First-principles data

Compound, Theory, Result
adsorbed CH₃ on Si-terminated tetragonal MoSi₂(112), rev-vdW-DF2, shortest bond from adsorbate C to surface Si 1.90 Å; C-H bond length within the adsorbate 1.10 Å
adsorbed CCHCHCHCC on Si-terminated tetragonal WSi₂(112), rev-vdW-DF2, shortest bond from adsorbate C to surface Si 1.86 Å; shortest bond from adsorbate C to surface W 2.29 Å; longest C-C bond length within the adsorbate 1.52 Å; C-H bond length within the adsorbate 1.10 Å
CH3CHC adsorbed on Ru/Si-terminated CsCl-type RuSi(110), rev-vdW-DF2, shortest bond from adsorbate C to surface Si 1.84 Å; shortest bond from adsorbate C to surface Ru 2.07 Å; longest C-C bond length within the adsorbate 1.51 Å; C-H bond length within the adsorbate 1.10 Å
CH₃C(CH₂)NCHC adsorbed on the (111) facet of CoSi₂ with Si as the terminating layer, rev-vdW-DF2, shortest bond from adsorbate C to surface Si 1.82 Å; shortest bond from adsorbate C to surface Co 1.96 Å; shortest bond from adsorbate N to surface Si 1.89 Å; shortest bond from adsorbate H to surface Co 1.76 Å; longest C-C bond length within the adsorbate 1.49 Å; longest C-N bond length within the adsorbate 1.43 Å